{"formula": "Sr2In2O5 (100) on monoclinic Ga2O3 (100), fit 2", "xc": "r2SCAN+rVV10 with HSE06 band edges", "valence band offset of Sr2In2O5 with respect to Ga2O3 [eV]": 3.50, "conduction band offset of Sr2In2O5 with respect to Ga2O3 [eV]": 1.63}